According to GLLB-SC, LiSbZr2Se6 [Pmm2] (at 2 GPa) has a calculated direct band gap of 1.479 eV.